Simulation summary

- As2Se3 in non-crystalline form, reaction As-Se + H2 → As-H + H-Se of one molecule with one As-Se bond, mean from a sample of 3 typical bonds: r²SCAN on r²SCAN+rVV10 geometries (remark: the same calculation in r2SCAN+rVV10 missed its lab check on reaction energies; a learned potential made the glass; many such bonds gave no path; at some sites the attacked bond doesn't fully break) reaction energy relative to the gas-phase molecule and the pristine glass (negative = exothermic) 0.70 eV
- amorphous InGaZnO4 with 6.9 OH per nm², band of the bend of OH bonded to Ga and In (the lower in wavenumber of 2 such; one mode per cell) at the reacting site after the step O-Si(SiCl3)Cl2* + H2O → O-Si(SiCl3)Cl(OH)* + HCl (earlier: Si2Cl6 binds at O-H and loses Cl as HCl; SiCl3 = trichlorosilyl), 1.2 nm² cell: rev-vdW-DF2 (remark: not checked against measurements; one small patch, and a learned potential made the glass; the product may have lower forms) infrared intensity per cell for polarization perpendicular to the surface 24 km/mol
- rock-salt PbSe (space group No. 225), Br at the Se position, optimal growth conditions for doping, Br at -1.58 eV and Se at -1.33 eV on a chemical-potential scale where the pure elements are 0: r²SCAN+rVV10 with HSE06 band edges (remark: not checked against measurements) E_form at the VBM (q = +1) -0.46 eV, defect formation enthalpy with the Fermi energy at midgap -0.10 eV
- adsorbed Ga monomer on ML 1T-ZrS2: transition-state theory on rev-vdW-DF2 with r²SCAN+rVV10's prefactor (remark: the same calculation in r2SCAN+rVV10 missed its lab check on barriers) k_hop per path along the easiest direction (T = 25 °C) 1.2e+10 s⁻¹, k_hop per path along the easiest direction (T = 100 °C) 3.2e+10 s⁻¹
- β-Si3N4(0001) with 6.0 NH2 and 6.0 NH per nm², band of the skeletal bend at C bonded to O and Ru (mixed with the antisymmetric Ru-C stretch of C bonded to O and Ru; skeletal bend at Ru bonded to six C and N; the lower in wavenumber of 2 such; one mode per cell) at the reacting site after the step Ru(chd)(CO)3 → Ru(chd)(CO)2* + CO (chd = 1,3-cyclohexadiene), 1.5 nm² cell: r²SCAN+rVV10 (remark: the product may have lower forms) share of the assigned vibration in the band 44 %
- a-Si2N2O slab carrying 1.7 NH2, 3.4 OH and 3.4 NH per nm² of surface, etch step (*NH)(*O)Si(OH)2 + H2O(g) + H2O(g) → (*O)Si(OH)3 + *NH2 + H2O(g) (H2O breaking the Si-N back bond, with a second H2O as the proton's relay; once the site has reacted with 1 H2O), scission of the 1.71 Å bond at the Si with starting bonds Si-O 1.62, 1.63, 1.66 Å and Si-N 1.71 Å, in-plane cell area 1.18 nm²: r²SCAN+rVV10 (remark: not checked against measurements; its edge-sharing tetrahedra may be unusually reactive; one patch of a glass that a learned potential made; one site of one small amorphous model; the surface is metastable, as it has a lower form) E_rxn (non-interacting products minus non-interacting reactants) 0.68 eV, energy of the adsorbed products relative to the separated reactants 0.05 eV, desorption energy of the gas-phase product 0.63 eV
- polar orthorhombic Hf0.5Zr0.5O2(001) thin film (space group Pca2_1) with silicon-terminated CoSi2(001) top and bottom electrodes shorted together, 8 cation planes thick, ordered alloy, fluorite-type CoSi2 strained to fit the film, abrupt single-domain model, polarization counted from cubic fluorite, with 1/2 O removed for each outermost cation at its top interface, polarized toward the top interface, at the interface that the polarization points away from: r²SCAN+rVV10 (remark: not checked against measurements; the electrode is strained by up to 5.1%) interfacial Hf–Si contact density (Hf in the film, Si in the electrode) 11.4 per nm², d_min(Hf_film–Si_electrode) 3.20 angstrom, ⟨d⟩ of Hf(film)–Si(electrode) contacts 3.32 angstrom
- dangling orbital on indium coordinated by two As and one O in the vicinity of the interface that HfO2 forms with the In-terminated (001) surface of InAs, 0.3 Å into the InAs from interface 1, the upper cation-terminated (001) face of InAs against HfO2, total charge 0, reaction: In• + HCl → In-Cl + H: LC-ωPBE (remark: one path at one site in one model; an end point may not be fully relaxed; not checked against measurements) ΔE of reaction, isolated reactants to isolated products 0.85 eV
- one additional S atom incorporated in an amorphous WSi2 matrix, in one cell, at the highest saddle of the easiest endless path, with nearby atoms Si 2.17, W 2.36, W 2.37, Si 2.45, W 2.78 Å away, without zero-point energy: r²SCAN (remark: not checked against measurements; a most stable site has a host atom moved to another place, and a lower one may have been missed; for H in metallic glasses such barriers are mostly above the measured ones; a learned potential made the glass) diffusion activation energy 3.08 eV
- amorphous Ta2O5 bearing 4.7 OH groups per square nanometer, O atom (in C7H12HfNO; bonded to H and Hf, and to Ta of the surface) of the adsorbed product of the step O-Hf(C5H5)(NMe2)2* + H2O → O-Hf(C5H5)(NMe2)(OH)* + HNMe2 (earlier: HfCp(NMe2)3 binds at O-H and loses NMe2 as HNMe2), coverage 0.79 × 10¹⁴ cm⁻²: HSE06 ΔSCF on r²SCAN+rVV10 geometries (remark: its lab check passed, but had no case like this; one small patch, and a learned potential made the glass; the surface is metastable, as it has a lower form; the product may have lower forms) O 1s core ionization energy (relative to the vacuum level of the surface with no adsorbate, calibrated using one experimental peak) 536.80 eV, O 1s binding energy shift relative to the substrate peak 1.48 eV
- gaseous Fe(CO)2(NO)2, name: dicarbonyldinitrosyliron: binary-encounter-Bethe (BEB) theory on G0W0 levels//ωB97X-D3(BJ) (remark: not checked against measurements; spin-contaminated) Maxwellian electron-impact ionization rate coefficient at T_e = 2 eV 4.6e-16 m³/s, Maxwellian electron-impact ionization rate coefficient at T_e = 3 eV 3e-15 m³/s, Maxwellian electron-impact ionization rate coefficient at T_e = 5 eV 1.8e-14 m³/s, Maxwellian electron-impact ionization rate coefficient at T_e = 10 eV 9.3e-14 m³/s
- gaseous VHEt3, name: triethylhydridovanadium: ωB97M-V//ωB97X-D3(BJ) (remark: not checked against measurements) vertical IE 7.34 eV, adiabatic ionisation energy to the rearranged cation 5.55 eV, E(neutral) − E(anion) with both at the neutral equilibrium geometry 1.12 eV, adiabatic electron affinity (AEA) 1.74 eV, anion VDE 2.10 eV
- amorphous Ga-Zn oxide (Ga:Zn = 1:2), O atom (neighbours Ga at 1.95 Å (which has 4 O), Ga at 1.95 Å (4 O), Ga at 1.97 Å (3 O), Zn at 2.20 Å (4 O); 2.59 Å from the defect) at an O vacancy (charge 0; the missing O was bonded to 2 Ga and 2 Zn; nearest metals Ga at 1.6 Å, Ga at 1.7 Å, Zn at 2.6 Å, Zn at 2.8 Å and Zn at 3.3 Å), 1 eV broadening, energy scale calibrated to ZnO's measured peak: r²SCAN with half a core hole (remark: such values missed their lab check; a learned potential made the glass; includes a lasting rearrangement of the glass) O K-edge onset energy (σ = 0.25 Mb) 533.29 eV, center of gravity of the O K-edge absorption from 528 to 548 eV 538.80 eV, photon energy at the only peak of the oxygen K-edge X-ray absorption spectrum 536.1 eV
- rock salt ZnO with Y on 4.17% of the cation sites and compensating vacancies on 2.08% of the cation sites, stress-free, one quasi-random Zn45Y2O48 cell: r²SCAN+rVV10 (remark: this method missed its lab check) relative energy with respect to the wurtzite phase 113.5 meV per formula unit
- otherwise H-covered Ge(001)-2×1, band of the umbrella of GeH3 bonded to Ge (2 modes per cell) at the reacting site after the step Ge2H6(g) → GeH3* + GeH3* (at the two atoms of one dimer (bare Ge and bare Ge)), 2.6 nm² cell: GGA-PBEsol (remark: not checked against measurements; the product may have lower forms; rough, from few k-points) IR intensity per cell summed over both in-plane directions 300 km/mol
- free-standing rock-salt (Fm-3m) AlN(110) slab with 10 cation layers, (2×2) cell, 5 H2O(ads)/46 Å² on each side: r²SCAN+rVV10 (remark: the same calculation in HSE06 missed its lab check; some molecules are loosely bound and turn easily; sensitive to the arrangement of H; the k-mesh can miss a band edge) mean bulk-based ionization potential (IP) of the top and bottom surfaces 2.94 eV